Calculated properties

crystal	space group	system	theory	Voronoi spin population of the atom [electrons]
monoclinic HfO2	P21/c	Ba on Hf's site next to Sn on Hf's site, charge -1, spin 1/2, about C1 symmetry, nucleus: Hf with 8 O at 2.05 to 2.85 Å, 2.14 Å from the atom with the most spin	r2SCAN on HSE06 geometries	-0.007
4H-SiC	-	Sc_Si-P_C associate, 4H polytype, charge +1, spin 1/2, on the quasi-cubic site of C and the quasi-cubic site of Si, about Cs symmetry, nucleus: Si with 4 C at 1.84 to 1.94 Å, 1.91 Å from the atom with the most spin	DD-PBE0 on HSE06 geometries	0.005